Calculations on a neutral W antisite on the In site (13-fold site) in Ti4WIn3 (space group P4/mmm) (32 atoms per supercell) with rev-vdW-DF2 yield an average DOS within approximately ±0.4 eV of the Fermi level of 0.781 states/eV per atom.
Calculations on Au substituting for Ge in Mn3Ge (space group Pm-3m) (1 in 8) with r2SCAN yield an average DOS within approximately ±0.4 eV of the Fermi level of 0.769 states/eV per atom, a degree of spin polarisation around E_F of -40.70 %, a total magnetization of the cell of 78.99 μ_B and a maximum spin magnetic moment on a single atom of 3.489 μ_B.
With PBEsol, we obtain for Ba2CuNi3P8 (space group P-4m2) an average DOS within approximately ±0.4 eV of the Fermi level of 0.317 states/eV per atom and an E_mix (ref. BaNi2P4 and BaCu2P4, both I4/mmm) of -3.941 meV/atom.
Calculations on a neutral interstitial O atom in VMo5Ge2 (space group P-4m2) (32 atoms per supercell) with LDA yield an average DOS within approximately ±0.4 eV of the Fermi level of 0.520 states/eV per atom.
Calculations on Nb2PtGa3 (space group P6_3/mmc) with LDA yield an average DOS within approximately ±0.4 eV of the Fermi level of 0.385 states/eV per atom.
Calculations on Co4Pd5PtNi2 (space group P1) with PBEsol yield an average DOS within approximately ±0.4 eV of the Fermi level of 1.175 states/eV per atom, a degree of spin polarisation around E_F of -63.25 %, a maximum spin magnetic moment on a single atom of 1.964 μ_B and an E_mix (ref. Co2Pd3Ni and Co2Pt3Ni, both Cm) of -0.696 meV/atom.
With r2SCAN, we obtain for vanadium on the Ti site in MgTi2Nb (space group P4/mmm) (sublattice concentration 1/16) an average DOS within approximately ±0.4 eV of the Fermi level of 1.209 states/eV per atom.
With HISS, we obtain for TaPtSe3Te (space group Cm) an average DOS within approximately ±0.4 eV of the Fermi level of 0.393 states/eV per atom.
With PBEsol, we obtain for Li on the Cu site (9-fold site) in Zr3Cu4Ge2 (space group P31m) (sublattice concentration 1/12) an average DOS within approximately ±0.4 eV of the Fermi level of 0.404 states/eV per atom.
With optB88-vdW, we obtain for a neutral Bi interstitial in Sn3SbBi3 (space group P-1) (28 atoms per supercell) an average DOS within approximately ±0.4 eV of the Fermi level of 0.525 states/eV per atom.
Calculations on Al on the W site (10-fold site) in NbWS3Te (space group Pmm2) (sublattice concentration 1/4) with HSE06 yield an average DOS within approximately ±0.4 eV of the Fermi level of 0.260 states/eV per atom.
Calculations on Ti2WMoTe8 (space group Pmm2) with rVV10 yield an average DOS within approximately ±0.4 eV of the Fermi level of 0.758 states/eV per atom.
With HSE06, we obtain for LuIrAl (space group P-62m) an average DOS within approximately ±0.4 eV of the Fermi level of 0.470 states/eV per atom.
With HSE03, we obtain for a neutral Au vacancy (next to 6 Au and 6 Pt) in Pt4Au5 (space group I4/mmm) (27-atom cell) an average DOS within approximately ±0.4 eV of the Fermi level of 0.643 states/eV per atom.
Calculations on Pd9Ag2Sn (space group P4/mmm) with r2SCAN+D3(BJ)-ATM yield an average DOS within approximately ±0.4 eV of the Fermi level of 0.779 states/eV per atom.
With PBEsol, we obtain for Li on the Cu site in Ca4Cu (space group Pm-3m) (sublattice concentration 1/8) an average DOS within approximately ±0.4 eV of the Fermi level of 1.067 states/eV per atom.
With MVS, we obtain for LaFeIn5 (space group P4/mmm) (remark: not the ground state) an average DOS within approximately ±0.4 eV of the Fermi level of 0.661 states/eV per atom, a degree of spin polarisation around E_F of -34.92 % and a maximum spin magnetic moment on a single atom of 2.744 μ_B.
With PBEsol, we obtain for Li on the Ag site (site 1 of 3) in Sr2Ag4SnGe3 (space group C222) (sublattice concentration 1/12) an average DOS within approximately ±0.4 eV of the Fermi level of 0.414 states/eV per atom.
With r2SCAN+rVV10, we obtain for Au substituting for Ni in ZrNi2Si2 (space group I4/mmm) (1 in 10) an average DOS within approximately ±0.4 eV of the Fermi level of 0.535 states/eV per atom.
With r2SCAN, we obtain for a neutral Zn vacancy (10-fold site) in SrAg9Zn3 (space group C2/m) (26-atom cell) an average DOS within approximately ±0.4 eV of the Fermi level of 0.316 states/eV per atom.
With rVV10, we obtain for Se substituting for S (site 3 of 3) in Pt2S3 (space group C2/m) (1 in 18) an average DOS within approximately ±0.4 eV of the Fermi level of 0.274 states/eV per atom.
Calculations on a neutral Al-on-Ru antisite (8-fold site) in Ru3PtAl4 (space group R-3m) (32-atom cell) with LAK yield an average DOS within approximately ±0.4 eV of the Fermi level of 0.183 states/eV per atom.
Calculations on HfTa2Sn (space group P2_1/m) with PBEsol yield an average DOS within approximately ±0.4 eV of the Fermi level of 0.778 states/eV per atom.
With r2SCAN, we obtain for In4GeS3 (space group I4/mmm) (remark: doubtful) an average DOS within approximately ±0.4 eV of the Fermi level of 0.242 states/eV per atom.
Calculations on CoPdAs6 (space group C2/m) with r2SCAN yield an average DOS within approximately ±0.4 eV of the Fermi level of 0.408 states/eV per atom.
With HSE06, we obtain for Si on the Al site in Y2CoAl (space group P4/mmm) (sublattice concentration 1/8) an average DOS within approximately ±0.4 eV of the Fermi level of 0.386 states/eV per atom, a degree of spin polarisation around E_F of 18.64 %, a total magnetization of the cell of 8.063 μ_B and a maximum spin magnetic moment on a single atom of 1.798 μ_B.
With r2SCAN+SOC, we obtain for a neutral Sr vacancy in SrMgPt2Si2 (space group P-3m1) (54-atom cell) an average DOS within approximately ±0.4 eV of the Fermi level of 0.388 states/eV per atom.
Calculations on Ta substituting for Hf in HfMoCr4 (space group F-43m) (1 in 4) with HSE06 yield an average DOS within approximately ±0.4 eV of the Fermi level of 0.677 states/eV per atom.
Calculations on Nb3Co (space group Pm-3n) with r2SCAN+SOC yield an average DOS within approximately ±0.4 eV of the Fermi level of 0.933 states/eV per atom.
With HISS, we obtain for a neutral interstitial Xe atom in Ru2Cl5I (space group Amm2) (32 atoms per supercell) (remark: doubtful: the result may owe much to the strain of another method's geometry) an average DOS within approximately ±0.4 eV of the Fermi level of 0.120 states/eV per atom.
With BLYP, we obtain for a neutral Ni interstitial in La2Ni4AgP3 (space group P-4m2) (30 atoms per supercell) an average DOS within approximately ±0.4 eV of the Fermi level of 0.534 states/eV per atom.
Calculations on Zn on the As site in Cu3AsS4 (space group I-42m) (sublattice concentration 1/5) with r2SCAN+SOC yield an average DOS within approximately ±0.4 eV of the Fermi level of 0.389 states/eV per atom.